First-principles data

formation of Nb(GeH2F)F4 from NbF5 and GeH2 via gas-phase insertion by ωB97X-D3(BJ) (remark: the bond is only partly broken in the product) => partial charge on the product's niobium atom (Hirshfeld scheme) 0.95 e, partial charge on the product's germanium atom (Hirshfeld scheme) 0.27 e